scalar-relativistic LDA gives the zirconium–gold neutral-atom pair in isolation (lowest potential curve found, separated-atom asymptote set to zero) (remark: not checked against measurements) an interaction energy (0.35 Å apart) of 10601.4 eV, an interaction energy (0.4 Å apart) of 7292.4 eV, an interaction energy (0.45 Å apart) of 5100.2 eV, an interaction energy (0.5 Å apart) of 3617.8 eV, an interaction energy (0.6 Å apart) of 1958.9 eV and an interaction energy (0.7 Å apart) of 1138.1 eV.
scalar-relativistic Hartree-Fock gives the hydrogen–neon neutral-atom pair in isolation (lowest potential curve found, separated-atom asymptote set to zero) (remark: not checked against measurements) an interaction energy (1.2 Å apart) of 2.310 eV, an interaction energy (1.3 Å apart) of 1.745 eV, an interaction energy (1.4 Å apart) of 1.307 eV, an interaction energy (1.5 Å apart) of 0.972 eV, an interaction energy (1.6 Å apart) of 0.719 eV and an interaction energy (1.8 Å apart) of 0.388 eV.
scalar-relativistic MP2 predicts that an isolated pair of neutral C and Tc atoms (lowest electronic state found, relative to the separate atoms) (remark: not checked against measurements) has an interaction energy (0.45 Å apart) of 730.1 eV, an interaction energy (0.5 Å apart) of 540.8 eV, an interaction energy (0.6 Å apart) of 309.2 eV, an interaction energy (0.7 Å apart) of 178.0 eV, an interaction energy (0.8 Å apart) of 100.8 eV and an interaction energy (0.9 Å apart) of 54.62 eV.
scalar-relativistic Hartree-Fock predicts that the iron–technetium neutral-atom pair in isolation (lowest potential curve found, separated-atom asymptote set to zero) (remark: not checked against measurements) has an interaction energy (0.6 Å apart) of 995.0 eV, an interaction energy (0.7 Å apart) of 535.6 eV, an interaction energy (0.8 Å apart) of 299.7 eV, an interaction energy (0.9 Å apart) of 175.6 eV, an interaction energy (1 Å apart) of 106.3 eV and an interaction energy (1.1 Å apart) of 66.08 eV.